{"compound": "tetragonal Au3ZnAl2", "space_group": "P4/mmm, No. 123", "method": "HISS", "lowest optical phonon frequency at Γ (imaginary shown as negative) [cm⁻¹]": 33.03}
{"compound": "monoclinic GaSeCl", "space_group": "P21/m, No. 11", "method": "SevenNet-0+D3(BJ) (machine-learned potential)", "remark": "doubtful: it relaxed to a cell whose proportions differ from the given one's by over 8%; without LO-TO splitting", "highest-frequency Γ mode without LO–TO splitting [cm⁻¹]": 405}
{"compound": "Ba2SrO3", "space_group": "Immm", "system": "+3% uniaxial strain along [010]", "method": "HSE", "computed minimum direct band gap [eV]": 3.798}
{"compound": "Ga4SiO8", "space_group": "C2/m", "method": "HSEsol", "computed E_gap [eV]": 4.51}
{"compound": "tetragonal ZnZr", "space_group": "P4/nmm, No. 129", "method": "r²SCAN", "ρ × λ parallel to the c axis [10⁻¹⁶ Ω m²]": 30.43}
{"compound": "trigonal VReS3Te", "space_group": "P3m1, No. 156", "method": "rVV10", "electronic density of states near the Fermi level (within about 0.2 eV) [states/eV per atom]": 0.875, "Voigt–Reuss–Hill shear modulus [GPa]": 30.29, "modulus of elasticity (Hill average) [GPa]": 77.17, "c11 [GPa]": 148.6, "c12 [GPa]": 30.77, "c13 [GPa]": 28.23}
{"compound": "orthorhombic ordered CdS0.75Te0.25", "space_group": "Amm2, No. 38", "method": "Stillinger-Weber (force field)", "volume [Å³/atom]": 26.9}
{"compound": "orthorhombic RbKAuAs", "space_group": "Ama2, No. 40", "method": "BLYP", "remark": "doubtful", "relative permittivity εr (electronic contribution, averaged over directions)": 6.831, "n∞ (orientational average)": 2.614}
{"compound": "trigonal Al2Ga2Sb3As", "space_group": "P3m1, No. 156", "method": "DFT-LDA", "c44 [GPa]": 26.19, "ν_VRH": 0.271, "empirically estimated Vickers hardness [GPa]": 4.857, "aggregate compressional wave velocity VP [km s⁻¹]": 4.553, "polycrystalline shear wave velocity [km s⁻¹]": 2.554, "elastic-constant Debye temperature TD [K]": 283.2}
{"compound": "orthorhombic VWIrPt", "space_group": "Pmmm, No. 47", "system": "in the VWIrNi lattice", "method": "r²SCAN", "electronic density of states near the Fermi level (within about 0.2 eV) [states/eV per atom]": 0.449, "mean magnitude of the group velocity on the Fermi surface [10⁵ m/s]": 6.496, "direction-averaged Drude plasma frequency [eV]": 6.686, "mean ρ0 × λ over crystal directions [10⁻¹⁶ Ω m²]": 8.282}
{"compound": "monoclinic GaAl3N3As", "space_group": "Cm, No. 8", "method": "r²SCAN", "minimum first-shell coordination distance d_min of N [Å]": 1.891, "largest N–ligand distance in the first coordination shell [Å]": 2.132}
{"compound": "monoclinic Fr2Ga2As2O", "space_group": "C2/m, No. 12", "method": "GGA-PBEsol", "polycrystalline shear wave velocity [km s⁻¹]": 1.719, "elastic-constant Debye temperature TD [K]": 189.6}
{"compound": "monoclinic MgCd2ZnS4", "space_group": "Pm, No. 6", "method": "DFT-LDA", "volume [Å³/atom]": 22.4}
{"compound": "trigonal Ti2VC3", "space_group": "P-3m1, No. 164", "method": "revTPSS", "heat of formation [eV/atom]": -0.86}
{"compound": "BeCu2Br4", "space_group": "I-42m", "method": "PET-OMAD-S (machine-learned potential)", "Voigt–Reuss–Hill shear modulus [GPa]": 12.91, "modulus of elasticity (Hill average) [GPa]": 33.72, "c11 [GPa]": 39.25, "c12 [GPa]": 19.00, "c13 [GPa]": 26.14, "c33 [GPa]": 43.29}
{"compound": "monoclinic Ga4AlP2Bi2Sb", "space_group": "Cm, No. 8", "method": "HSE", "heat of formation [eV/atom]": -0.23}